Formula  Space group  Case  Functional  Volume [Å³ per atom]
hafnium cobalt phosphide Hf4CoP  No. 124  uniaxial strain ∥ [001]: -1.5%  DFT (PBEsol)  17.2